Simulation summary

At the r2SCAN+rVV10 level, the reaction [C5H7O2]* + HfCl4 → Cl* + [C5H7O2]HfCl3 at a full inhibitor layer of acetylacetone (enol) (bound by Hacac + NH2* → C5H7O2* + NH3; 3.4 per nm²) on amorphous Si3N4 with 4.3 NH2 and 4.3 NH per nm² (1.16 nm² cell) (remark: one patch of a glass that a learned potential made; the slab has a lower form) shows an interatomic distance between the reacting hafnium and oxygen atoms at the transition state of 2.28 angstrom, an interatomic distance between the reacting chlorine and silicon atoms at the transition state of 2.40 angstrom, an interatomic distance between the reacting hafnium and chlorine atoms at the transition state of 2.57 angstrom and an interatomic distance between the reacting oxygen and silicon atoms at the transition state of 2.25 angstrom.

At the r2SCAN+rVV10 level, the reaction [C5H7O2]* + Hf(OtBu)4 → OtBu* + [C5H7O2]Hf(OtBu)3* (Hf(OtBu)4 = tetrakis(tert-butoxo)hafnium) at a full inhibitor layer of acetylacetone (enol) (bound by Hacac + OH* → C5H7O2* + H2O; 3.3 per nm²), less one molecule per cell, on amorphous HfO2 surface bearing 6.7 OH groups per nm² (in-plane cell area 1.19 nm²) (remark: an unconfirmed saddle; one patch of a glass that a learned potential made) shows a shortest of the 4 reacting Hf–O distances at the transition state of 2.07 angstrom and a TS Hf–O distance (reacting, longest of 4) of 4.32 angstrom.

At the r2SCAN+rVV10 level, the reaction [CH3O3S]* + Hf(NMe2)4 → NMe2* + [CH3O3S]Hf(NMe2)3* (Hf(NMe2)4 = tetrakis(dimethylamido)hafnium) at a full inhibitor layer of methanesulfonic acid (bound by MeSO3H → CH3SO3* + ½ H2; 5.7 per nm²), less one molecule per cell, on pristine Ru(0001) (in-plane cell area 1.57 nm²) shows an interatomic distance between the reacting hafnium and oxygen atoms at the transition state of 2.29 angstrom, an interatomic distance between the reacting hafnium and nitrogen atoms at the transition state of 2.83 angstrom and an interatomic distance between the reacting nitrogen and ruthenium atoms at the transition state of 2.61 angstrom.

According to r2SCAN+rVV10, the reaction [C4H7O]* + HfCl4 → Cl* + [C4H7O]HfCl3* at a full inhibitor layer of butanoic acid (bound by nPrCOOH → C4H7O* + O* + ½ H2; 4.0 per nm²) on pristine W(110) (in-plane cell area 1.48 nm²) has an interatomic distance between the reacting hafnium and oxygen atoms at the transition state of 2.55 angstrom, an interatomic distance between the reacting hafnium and chlorine atoms at the transition state of 3.47 angstrom and an interatomic distance between the reacting chlorine and tungsten atoms at the transition state of 2.50 angstrom.

According to r2SCAN+rVV10, the reaction [C2H3O2]* + HfI4 → I* + [C2H3O2]HfI3* at a full inhibitor layer of acetic acid (bound by AcOH → C2H3O2* + ½ H2; 6.7 per nm²) on pristine Cu(111) (in-plane cell area 1.48 nm²) has an interatomic distance between the reacting hafnium and oxygen atoms at the transition state of 1.93 angstrom, an interatomic distance between the reacting hafnium and iodine atoms at the transition state of 3.57 angstrom and an interatomic distance between the reacting iodine and copper atoms at the transition state of 2.74 angstrom.